Q: What does HSE give for an N dangling bond (backed by two Si) near the interface of SiO2 on Si3N4 (3.7 Å into the amorphous Si3N4 from interface 2) (remark: one site in one model; a metastable level; the glass itself may hold the carrier; the defect moves or rebonds away from this site; this method missed its lab check)?
A: The thermodynamic transition level ε(+2/+1) relative to the valence band maximum of amorphous Si₃N₄ is 0.75 eV and the thermodynamic transition level ε(+1/0) relative to the valence band maximum of amorphous Si₃N₄ is 0.57 eV.